Relaxed structures from a DFT study of an N vacancy near the interface of Al2SiO5 on GaN(0001)

They can include metastable forms and reference structures, such as a clean host or a free molecule. Learned potentials proposed many of the starting structures, and made any amorphous part.

A periodic cell (Al60Ga150H8N149O152Si30, charge +1), relaxed in HSE06:
549
Lattice="11.037 11.47 0 -11.92 11.47 0 0.5053 -0.5656 23.5528" pbc="T T T"
N 2.7 4.077 0.001
N -0.294 4.77 0.031
N 1.031 10.032 0.023
N -10.45 10.175 0.035
N 0.481 1.714 0.061
N -3.406 5.552 0.126
N -1.078 7.794 0.058
N -4.197 8.582 0.057
N 7.263 8.634 0.1
N -2.062 10.85 0.065
N 9.404 10.898 0.094
N -8.318 12.434 0.055
N 3.14 12.385 0.059
N 0.038 13.11 0.072
N 2.253 15.444 0.116
N -3.854 17.055 0.083
N -1.613 19.34 0.083
N 4.968 6.365 0.243
Ga -7.823 7.56 0.528
Ga -5.579 9.84 0.547
Ga -3.423 12.187 0.485
Ga 8.012 12.19 0.531
Ga -6.508 12.983 0.485
Ga 4.933 12.959 0.54
Ga -4.338 15.215 0.538
Ga 5.83 9.831 0.59
Ga -8.628 10.589 0.589
Ga 2.808 10.551 0.609
Ga -1.226 14.464 0.64
Ga 7.118 15.205 0.581
Ga 4.062 15.997 0.61
Ga -2.027 17.493 0.628
Ga -0.804 3.012 0.68
Ga 1.433 5.368 0.694
Ga -1.615 6.024 0.674
Ga -4.78 6.828 0.651
Ga 3.564 7.579 0.748
Ga 0.722 8.204 0.711
Ga -2.47 9.048 0.697
Ga -0.29 11.327 0.698
Ga -11.779 11.415 0.713
Ga -9.658 13.73 0.671
Ga 1.801 13.664 0.708
Ga -7.424 16.008 0.654
Ga 0.988 16.786 0.654
Ga 0.172 19.836 0.66
Ga -5.152 18.354 0.764
Ga -2.947 20.584 0.753
N -3.881 3.741 2.541
N -7.85 7.579 2.526
N -5.61 9.887 2.514
N -8.7 10.633 2.55
N -3.426 12.161 2.467
N 8.033 12.159 2.503
N -6.497 12.927 2.471
N 4.956 12.917 2.51
N -4.306 15.225 2.511
N -0.792 2.983 2.612
N 1.433 5.287 2.638
N -1.653 6.044 2.613
N -4.753 6.814 2.601
N 0.574 8.326 2.646
N -2.508 9.093 2.622
N 5.846 9.881 2.555
N 2.764 10.619 2.572
N -11.805 11.397 2.63
N -0.323 11.368 2.622
N -9.613 13.693 2.596
N 1.856 13.669 2.628
N -1.221 14.454 2.587
N -7.408 15.977 2.6
N 4.072 15.979 2.573
N 0.996 16.78 2.597
N -2.08 17.522 2.579
N 0.136 19.823 2.591
N 3.627 7.58 2.681
N -5.163 18.294 2.672
N -2.955 20.585 2.663
Ga 0.546 1.715 3.249
Ga -2.571 2.469 3.195
Ga 2.758 4.001 3.244
Ga -0.339 4.766 3.244
Ga -3.438 5.528 3.206
Ga -6.531 6.302 3.183
Ga 4.969 6.291 3.233
Ga -4.303 8.601 3.197
Ga -7.378 9.353 3.17
Ga 4.088 9.373 3.247
Ga -10.454 10.133 3.234
Ga -2.109 10.893 3.21
Ga 9.373 10.914 3.238
Ga -5.183 11.661 3.158
Ga 6.277 11.661 3.192
Ga -8.256 12.412 3.178
Ga 3.2 12.399 3.215
Ga 0.091 13.165 3.244
Ga -2.997 13.94 3.167
Ga -6.066 14.702 3.17
Ga 5.389 14.704 3.183
Ga 2.312 15.474 3.207
Ga -0.764 16.24 3.216
Ga -3.841 16.991 3.218
Ga 1.458 18.55 3.235
Ga -1.625 19.299 3.243
Ga 1.877 7.058 3.308
Ga -1.196 7.823 3.259
Ga 7.177 8.623 3.252
Ga 1.012 10.113 3.258
N -2.553 2.466 5.143
N -6.53 6.299 5.138
N -7.394 9.359 5.134
N -5.186 11.655 5.121
N 6.283 11.656 5.148
N -8.276 12.411 5.14
N -2.986 13.937 5.123
N -6.071 14.706 5.126
N 5.393 14.704 5.136
N 0.55 1.703 5.191
N 2.753 3.993 5.184
N -0.334 4.76 5.181
N -3.432 5.526 5.156
N 4.963 6.293 5.175
N 1.872 7.061 5.234
N -1.207 7.832 5.199
N -4.311 8.6 5.152
N 7.168 8.608 5.19
N 4.08 9.366 5.191
N -10.477 10.131 5.18
N 0.997 10.124 5.203
N -2.103 10.891 5.159
N 9.377 10.9 5.179
N 3.191 12.403 5.169
N 0.101 13.166 5.191
N 2.306 15.464 5.162
N -0.767 16.234 5.16
N -3.854 16.997 5.163
N 1.438 18.543 5.179
N -1.639 19.306 5.185
Ga 0.108 -0.083 5.828
Ga 2.322 2.206 5.812
Ga -0.788 2.975 5.791
Ga -3.881 3.739 5.776
Ga 4.526 4.508 5.789
Ga 1.431 5.268 5.819
Ga -1.663 6.04 5.787
Ga -4.768 6.81 5.769
Ga 6.728 6.807 5.788
Ga -7.827 7.581 5.798
Ga 3.652 7.574 5.822
Ga 0.556 8.349 5.849
Ga -2.55 9.106 5.798
Ga 8.941 9.108 5.808
Ga -5.638 9.871 5.782
Ga 5.839 9.877 5.822
Ga -8.708 10.627 5.807
Ga 2.756 10.629 5.848
Ga -0.342 11.384 5.831
Ga -3.424 12.162 5.783
Ga 8.046 12.163 5.801
Ga -6.513 12.926 5.766
Ga 4.951 12.929 5.788
Ga 1.871 13.684 5.814
Ga -1.224 14.451 5.784
Ga -4.306 15.207 5.771
Ga 4.071 15.988 5.776
Ga 0.999 16.751 5.794
Ga -2.084 17.513 5.786
Ga 0.128 19.822 5.826
N -0.783 2.972 7.736
N -3.882 3.732 7.724
N 4.509 4.511 7.734
N -1.653 6.038 7.725
N -4.776 6.804 7.719
N 6.715 6.803 7.732
N -7.831 7.576 7.743
N -2.549 9.099 7.75
N -5.65 9.871 7.739
N -3.415 12.161 7.734
N 8.053 12.158 7.745
N -6.525 12.933 7.714
N 4.937 12.934 7.732
N -1.218 14.452 7.734
N -4.307 15.207 7.718
N 4.061 15.988 7.725
N 0.998 16.754 7.741
N -2.08 17.515 7.725
N 0.091 -0.093 7.789
N 2.309 2.201 7.774
N 1.431 5.273 7.756
N 3.646 7.567 7.759
N 0.565 8.362 7.796
N 8.935 9.096 7.756
N 5.828 9.872 7.766
N -8.722 10.621 7.772
N 2.748 10.618 7.806
N -0.35 11.378 7.794
N 1.864 13.678 7.783
N 0.132 19.836 7.776
Ga -3.435 5.535 8.304
Ga -5.192 11.665 8.333
Ga -6.084 14.717 8.348
Ga -3.858 17.006 8.308
Ga 0.526 1.697 8.383
Ga -2.546 2.473 8.369
Ga 2.752 4.002 8.379
Ga -0.336 4.755 8.351
Ga -6.537 6.287 8.395
Ga 4.951 6.286 8.396
Ga 1.888 7.059 8.39
Ga -1.21 7.823 8.361
Ga -4.323 8.584 8.36
Ga 7.16 8.586 8.373
Ga -7.406 9.338 8.429
Ga 4.071 9.329 8.442
Ga -2.124 10.871 8.419
Ga 9.349 10.871 8.418
Ga 6.273 11.672 8.351
Ga -8.267 12.396 8.391
Ga 3.198 12.397 8.417
Ga 0.083 13.171 8.391
Ga -2.976 13.946 8.369
Ga 5.375 14.72 8.361
Ga 2.312 15.48 8.388
Ga -0.761 16.234 8.354
Ga 1.451 18.537 8.385
Ga -1.637 19.301 8.364
Ga -10.479 10.145 8.459
Ga 0.988 10.141 8.48
N -3.421 5.542 10.227
N -3.84 17.019 10.232
N 0.506 1.689 10.346
N -2.536 2.487 10.326
N 2.73 4 10.339
N -0.33 4.743 10.295
N 4.941 6.263 10.348
N 1.887 7.047 10.32
N -1.179 7.801 10.295
N -4.336 8.57 10.303
N 7.141 8.571 10.313
N -5.192 11.69 10.258
N 6.261 11.7 10.268
N -2.966 13.963 10.33
N -6.09 14.736 10.29
N 5.361 14.734 10.305
N -0.75 16.23 10.304
N 1.454 18.534 10.317
N -1.607 19.288 10.299
N -7.413 9.314 10.393
N 4.068 9.29 10.393
N -2.162 10.857 10.396
N 9.301 10.858 10.391
N -8.264 12.397 10.354
N 3.191 12.384 10.385
N 0.06 13.165 10.354
N 2.296 15.479 10.355
N 4.487 17.733 10.352
N -10.493 10.181 10.468
N 0.973 10.166 10.491
Ga -3.891 3.785 10.841
Ga -1.663 6.029 10.837
Ga -2.085 17.515 10.847
Ga 2.292 2.199 10.856
Ga 1.411 5.288 10.928
Ga -4.771 6.777 10.875
Ga 6.721 6.775 10.88
Ga 0.571 8.316 10.931
Ga -5.63 9.887 10.897
Ga 5.84 9.888 10.905
Ga -3.466 12.184 10.949
Ga -6.493 12.937 10.902
Ga 4.955 12.938 10.94
Ga 1.843 13.68 10.879
Ga -4.314 15.268 10.851
Ga 0.993 16.78 10.945
Ga 0.144 19.806 10.937
Ga -0.785 2.993 10.958
Ga 4.499 4.505 10.983
Ga -2.565 9.017 10.993
Ga 8.912 9.021 10.997
Ga -0.432 11.41 11.045
Ga 11.039 11.399 11.016
Ga 7.989 12.186 10.954
Ga -1.217 14.483 10.969
Ga 4.053 15.979 11.04
Ga -7.844 7.528 11.105
Ga 3.629 7.506 11.105
Ga -8.667 10.619 11.103
Ga 2.81 10.588 11.11
H -2.422 8.671 12.48
H -2.884 20.124 12.481
O -5.498 10.328 12.619
O 5.99 10.397 12.605
O 2.264 2.034 12.723
O -3.939 3.815 12.685
O -1.733 5.636 12.675
O -4.676 6.393 12.66
O 0.921 8.157 12.747
O 1.779 13.577 12.738
O -4.325 15.298 12.703
O -2.128 17.151 12.693
O -5.083 17.859 12.662
O 0.536 19.724 12.744
O 4.165 4.141 12.824
O 1.101 5.433 12.816
O -3.555 12.539 12.82
O 7.894 12.563 12.819
O -6.415 13.271 12.766
O 4.994 13.292 12.799
O 0.743 16.959 12.843
O -0.408 0.35 12.859
O -0.379 3.117 12.868
O 3.519 7.004 12.874
O 3.277 10.422 12.879
O -8.227 10.668 12.895
O -0.83 11.848 12.901
O -0.816 14.647 12.874
O 3.701 15.64 12.911
O 3.123 18.578 12.889
Al -4.769 13.728 13.403
Al 6.652 13.726 13.417
Al 0.62 1.728 13.469
Al -0.402 4.79 13.463
Al -3.334 5.417 13.471
Al 0.166 13.264 13.505
Al -8.009 13.703 13.496
Al -0.771 16.324 13.468
Al -3.722 16.914 13.502
Al 3.404 13.709 13.596
Al 2.08 6.609 13.729
Al 9.058 11.649 13.847
Al 1.718 18.139 13.787
Al -2.408 11.641 13.881
O -3.329 10.071 13.992
O 8.13 10.095 13.983
Si -5.015 10.049 14.088
Si 6.445 10.093 14.081
Al 6.338 7.057 14.246
Si 0.536 8.794 14.179
Si 0.119 20.32 14.184
Si 4.261 4.76 14.349
Al -5.15 7.026 14.264
O 1.319 10.171 14.44
Si 2.845 10.792 14.366
Si -8.623 10.872 14.421
Si 3.816 16.228 14.445
O -0.991 8.827 14.53
O -10.118 10.211 14.511
O -1.423 20.378 14.46
O -3.374 7.026 14.584
O -5.544 8.63 14.617
O 5.923 8.66 14.567
O 2.971 12.361 14.623
O -3.808 18.523 14.588
O 5.464 5.664 14.796
Al -2.666 8.611 14.848
Al 8.834 8.642 14.816
O -8.368 12.46 14.752
O 5.099 17.06 14.842
O -2.816 4.483 14.858
O -3.195 15.999 14.912
O 2.809 5.287 14.963
O 1.146 7.499 15.05
O -7.68 14.697 14.996
O 0.853 1.558 15.105
O -4.696 13.82 15.081
O 6.635 13.856 15.092
O 3.62 14.718 15.127
O 2.496 16.988 15.095
O 0.717 19.022 15.055
O -0.383 5.208 15.244
O -5.389 11.129 15.192
O 6.041 11.175 15.177
O 0.319 13.215 15.18
O -0.733 16.756 15.234
O 9.24 12.227 15.424
O -2.18 12.179 15.473
O -7.914 10.32 15.841
O 3.534 10.296 15.828
Si -1.83 4.747 16.026
Si -2.136 16.26 16.023
Al 0.036 6.707 16.36
O -2.944 9.183 16.423
O 8.565 9.204 16.394
Al -8.041 13.586 16.396
Al -0.352 18.275 16.411
Al 0.577 12.291 16.549
Al 5.141 11.072 16.639
Si -5.161 13.898 16.564
Si 6.194 13.877 16.584
Al 1.132 1.145 16.704
Al 2.381 4.596 16.665
Al -6.263 11.016 16.663
Al 3.137 13.879 16.735
O 0.69 10.584 16.847
O -6.459 12.881 16.812
O 4.818 12.976 16.83
O -1.792 14.883 16.843
O -1.604 3.392 16.904
O 1.325 14.99 16.943
O 1.287 3.257 16.981
O -1.85 6.107 16.956
O -10.709 10.792 16.996
Al 8.945 12.629 17.009
Al -2.408 12.776 17.024
Al 2.311 16.531 16.966
O -2.183 17.611 16.967
O -5.492 15.339 17.14
O 1.51 6.055 17.162
O 4.121 7.215 17.226
O 2.202 12.45 17.286
O -9.111 12.516 17.302
O 6.144 15.311 17.27
O -0.76 19.736 17.281
O 3.768 3.727 17.436
O -0.264 8.081 17.393
Al -8.852 10.691 17.379
Al 2.637 10.663 17.369
O 0.983 17.679 17.42
O 7.272 13.011 17.549
O -4.066 13.185 17.585
O -4.836 6.787 17.743
Al -0.208 14.72 17.68
O 3.536 15.345 17.747
O 3.396 18.041 17.689
O 6.784 6.71 17.796
Si 8.103 9.644 17.816
O 6.499 10.081 17.752
Al -0.152 3.207 17.874
Al 2.517 7.366 17.893
Si 0.378 9.41 17.936
Si -3.327 9.68 17.854
O -4.943 10.135 17.864
O -0.638 12.863 17.875
Si -0.065 20.982 17.934
O -0.341 1.38 17.952
O -9.482 9.081 18.146
O 2.016 9.07 18.08
Al -3.116 6.733 18.221
O -7.28 10.752 18.195
O 4.194 10.795 18.21
O 8.88 11.129 18.222
O -2.526 11.152 18.191
Si 5.328 7.099 18.286
Al -3.426 18.199 18.259
Al -6.658 15.464 18.418
Al 1.934 18.819 18.448
Si -6.223 6.817 18.53
Al 5.07 15.491 18.62
O -3.035 8.421 18.833
O 8.462 8.433 18.826
O -0.548 15.583 19.149
O 4.852 5.658 19.151
Al -6.144 9.889 19.166
Al 5.437 10.094 19.242
O -0.238 10.166 19.188
O -0.727 21.629 19.23
O -0.372 4.14 19.287
O -2.822 5.347 19.323
O -6.619 8.205 19.297
Al -1.177 11.594 19.263
Al 10.249 11.57 19.281
O -3.025 16.81 19.317
O 5.114 8.315 19.36
Al 7.007 13.155 19.392
Al -4.401 13.392 19.447
O 2.439 6.765 19.484
O -2.713 14.066 19.488
O -2.467 2.576 19.561
O -5.898 14.322 19.552
O 4.892 16.999 19.565
O 5.679 14.23 19.682
Si -2.082 15.591 19.677
Si -1.923 4.136 19.779
O 6.629 11.492 19.942
O 1.65 18.47 20.071
Si 3.489 5.864 20.184
O -4.482 11.766 20.169
O 3.088 4.393 20.542
O -0.825 0.939 20.903
O -1.232 12.379 20.895
O -5.998 10.025 20.955
O 5.324 10.056 21.141
O 2.937 9.024 21.248
O -5.096 7.464 21.34
O -8.491 9.176 21.34
O 1.252 11.03 21.348
O -10.214 11.168 21.31
O -4.272 13.86 21.329
O 0.978 14.03 21.35
O -1.734 15.323 21.304
O 1.904 16.197 21.326
O -2.494 18.829 21.336
O 1.344 2.74 21.389
O -1.557 3.827 21.404
O 0.319 5.899 21.381
O -2.029 7.219 21.362
O 0.295 8.537 21.387
O -3.367 9.771 21.373
O 8.03 9.889 21.378
O 7.117 13.307 21.405
O -5.766 16.006 21.412
Al -5.815 5.859 21.533
O 4.077 6.62 21.498
O 6.376 7.509 21.464
Al -6.843 8.46 21.527
Al 4.576 8.454 21.515
Si -4.599 10.784 21.452
Si 6.732 10.825 21.513
O -7.316 13.705 21.518
Al -2.491 13.663 21.498
O 4.129 13.996 21.478
O 6.205 15.889 21.517
O -0.108 17.524 21.503
Si 1.974 17.83 21.509
O 3.612 18.176 21.529
O -0.149 20.14 21.473
Al -2.145 2.104 21.558
Si 5.743 14.347 21.568
Si -5.825 14.411 21.556
Al 0.051 15.712 21.617
Al 3.131 3.149 21.702
Al 0.226 4.208 21.674
Al -3.496 8.064 21.708
Al 0.804 1.079 21.762
Si -0.502 7.202 21.832
Al 7.96 8.176 21.75
Si 1.538 9.505 21.784
Si -9.924 9.66 21.811
Al 0.388 12.437 21.767
Al 2.598 14.665 21.83
Si -1.003 18.822 21.882
Al 5.676 6.021 21.993
H -1.566 10.202 22.601
H 9.904 10.252 22.631
H 3.606 11.833 22.593
H -7.832 11.91 22.589
H -3.344 16.545 22.618
H -2.916 5.003 22.662
N -4.701 11.137 23.227
N 6.723 11.113 23.301
N -2.455 13.408 23.403
N 1.888 18.012 23.383
N -2.028 1.928 23.453
N -5.997 5.721 23.544
N 4.594 8.696 23.515
N -6.811 8.77 23.476
N -5.624 14.22 23.452
N 5.858 14.155 23.462
N -0.217 15.65 23.543
